Calculations on In (Im-3m) with DFT (PBE) yield a calculated density of 6.856 g/cc, a mean NN distance of 3.306 angstrom, an a of 3.817 angstrom and a ⟨dNN⟩ (In site, 8-fold coordination) of 3.306 angstrom. In the lab, In (face-centred tetragonal, I4/mmm) shows a density of 7.29 g/cm³ (293 K, X-ray diffraction).